First-principles data

* δ-molybdenum mononitride (P6₃mc, No. 186), point defect Oᵢ⁰, supercell size: 32 atoms, chemical potential limit: Mo-rich: DFT-PBEsol E_form 4.25 eV
* tetragonal ordered ZnSi₀.₅Ge₀.₅As₂ (I-4, No. 82), point defect Si_Ge⁰, 40-atom host supercell, chemical potentials taken from the elemental phases: DFT-r2SCAN E_form -0.19 eV
* SnGeSi (P3m1), neutral Ge-on-Si antisite (next to 3 Ge and 1 Sn), 24-atom cell, from the pure elements: DFT-r2SCAN E_form -0.22 eV
* trigonal indium gallium aluminum nitride (InGaAlN₃) (P3m1, No. 156), point defect Vac_Ga⁰ (site 2 of 2), 36-atom host supercell, chemical potentials taken from the elemental phases: SevenNet-l3i5 (machine-learned potential) E_form 7.20 eV
* tetragonal Sc₂AsPO₈ (I-4m2, No. 119), point defect Vac_O⁰ (next to 1 P), 48-atom host supercell, chemical potentials taken from the elemental phases: DFT-PBE E_form 4.47 eV
* Ba4Mg2In2Si3Ge (Fmm2), neutral Ge-on-Mg antisite (next to 1 Ge and 2 Si), 24-atom cell, from the pure elements: DFT-r2SCAN E_form -0.21 eV
* Mo2SSeTe2 (P3m1), neutral Te vacancy (site 2 of 2), 24-atom cell, from the pure elements: DFT (LDA) (remark: doubtful: it includes the strain energy of another functional's geometry) E_form 2.42 eV
* trigonal ordered Cd₀.₇₅Zn₀.₂₅S (P3m1, No. 156), point defect Vac_Cd⁰ (site 2 of 3), -2.4% biaxial strain in the (0001) plane of the ordered structure, 32-atom supercell, referenced to the pure elements: PET-OMat-S+D3(BJ) (machine-learned potential) E_form 3.01 eV
* tetragonal silicon (Si) (I4₁/amd, No. 141), point defect Oᵢ⁰, biaxially strained by +1% in the (001) plane, supercell of 32 atoms, pure-element chemical potentials: MACE-MPA-0 (machine-learned potential) E_form -2.45 eV
* tetragonal Pt₅PdGeSi₅ (P4mm, No. 99), point defect Vac_Pt⁰ (site 5 of 5), 48-atom host supercell, chemical potentials taken from the elemental phases: r2SCAN+D3(BJ)-ATM (remark: doubtful: it includes the strain energy of another functional's geometry) E_form 2.41 eV
* orthorhombic cobalt nickel silicide (CoNi₂Si₆) (Immm, No. 71), point defect Niᵢ⁰, 36-atom host supercell, chemical potentials taken from the elemental phases: DFT-PBE (remark: doubtful: it includes the strain energy of another functional's geometry) E_form 0.97 eV
* tetragonal Ru₂Al₃ intermetallic (I4/mmm, No. 139), point defect Al_Ru⁰, supercell size: 25 atoms, chemical potential limit: Al-rich: SevenNet-0 (machine-learned potential) E_form -1.38 eV
* monoclinic gallium aluminum nitride (Ga₂AlN₃) (Cm, No. 8), point defect Vac_Ga⁰ (site 4 of 4), 24-atom host supercell, chemical potentials taken from the elemental phases: PBE+D3(BJ) (remark: doubtful: it includes the strain energy of another functional's geometry) E_form 7.42 eV
* Ga3AsBi2 (Cm), neutral Ga-on-As antisite, 30-atom cell, from the pure elements: PET-OMAD-S (machine-learned potential) E_form 1.04 eV
* monoclinic ZnCd₂Se₂Te (Cm, No. 8), point defect Vac_Cd⁰ (site 4 of 4), 36-atom host supercell, chemical potentials taken from the elemental phases: SevenNet-l3i5+D3(BJ) (machine-learned potential) E_form 1.82 eV
* trigonal sodium manganese oxide (Na₁₄Mn₂O₉) (P-3, No. 147), point defect Vac_O⁰ (site 2 of 3), 25-atom host supercell, chemical potentials taken from the elemental phases: SCAN (remark: doubtful: it includes the strain energy of another functional's geometry) E_form 5.29 eV
* orthorhombic iron nickel boride (FeNiB₂) (Amm2, No. 38), point defect Vac_B⁰ (site 1 of 2), 24-atom host supercell, chemical potentials taken from the elemental phases: DFT-r2SCAN (remark: doubtful: it includes the strain energy of another functional's geometry) E_form 1.31 eV
* HfZr2Ti3N6 (P1), neutral Ti vacancy (site 1 of 3), 36-atom cell, from the pure elements: DFT-PBEsol E_form 3.27 eV
* BaTaNb2O6 (Amm2), neutral O vacancy (next to 2 Nb and 2 Ta), 30-atom cell, from the pure elements: DFT-PBE (remark: doubtful: it includes the strain energy of another functional's geometry) E_form 4.74 eV
* hexagonal-diamond germanium (P6₃/mmc, No. 194), point defect Vac_Ge⁰, 48-atom host supercell, chemical potentials taken from the elemental phases: PET-OMat-S (machine-learned potential) E_form 2.43 eV; vs measured: Ge (diamond cubic, Fd-3m): vacancy formation energy = 2 eV (approximate, charged vacancies, quenching)
* Mg3CdZn2O6 (P3m1), neutral Cd-on-Zn antisite (site 1 of 2), 36-atom cell, from the pure elements: DFT-r2SCAN E_form 1.12 eV
* C15 ZrMo2 (Fd-3m), neutral B interstitial, 24-atom cell, Zr-rich: rSCAN (remark: doubtful: it includes the strain energy of another functional's geometry) E_form 1.21 eV
* trigonal ZnCd₅S₃Se₃ (P3m1, No. 156), point defect Vac_S⁰ (site 1 of 3), 48-atom host supercell, chemical potentials taken from the elemental phases: PBE+D3(BJ) (remark: doubtful: it includes the strain energy of another functional's geometry) E_form 2.85 eV
* chalcopyrite copper gallium diselenide, point defect Vac_Se⁰, 32-atom host supercell, chemical potentials taken from the elemental phases: DFT-PBEsol E_form 2.56 eV
* trigonal ordered W₀.₂₅Mo₀.₇₅S₁.₅Se₀.₅ (P3m1, No. 156), point defect Vac_Mo⁰ (site 3 of 3), 36-atom host supercell, chemical potentials taken from the elemental phases: PBE+D3(BJ) E_form 5.72 eV
* orthorhombic nickel diantimonide (NiSb₂) (Pnnm, No. 58), point defect Vac_Sb⁰, supercell size: 24 atoms, chemical potential limit: Ni-rich: AM05 (remark: doubtful: it includes the strain energy of another functional's geometry) E_form 1.78 eV
* WMoTe4 (P21/m), neutral W vacancy, 24-atom cell, from the pure elements: optB88-vdW (remark: doubtful: it includes the strain energy of another functional's geometry) E_form 1.37 eV
* tetragonal Ti₂CN (P4/mmm, No. 123), point defect Vac_C⁰, 32-atom host supercell, chemical potentials taken from the elemental phases: DFT-PBE E_form 0.76 eV
* trigonal rubidium gallium vanadium fluoride (Rb₄GaVF₁₂) (P-3m1, No. 164), point defect Oᵢ⁰, 36-atom host supercell, chemical potentials taken from the elemental phases: DFT (LDA) (remark: doubtful: it includes the strain energy of another functional's geometry) E_form 1.67 eV
* tetragonal vanadium tantalum carbide (VTaC₂) (P4/mmm, No. 123), point defect Va_C⁰ (next to 4 Ta and 2 V), 32-atom host supercell, chemical potentials taken from the elemental phases: DFT-PBEsol E_form 0.54 eV
* ScInAl2O6 (R3), neutral F interstitial, 40-atom cell, from the pure elements: DFT-PBE (remark: doubtful: it includes the strain energy of another functional's geometry) E_form 1.94 eV
* trigonal WSeTe (P3m1, No. 156), point defect Te_Se⁰ (site 3 of 4), 36-atom host supercell, chemical potentials taken from the elemental phases: optB88-vdW (remark: doubtful: it includes the strain energy of another functional's geometry) E_form 0.89 eV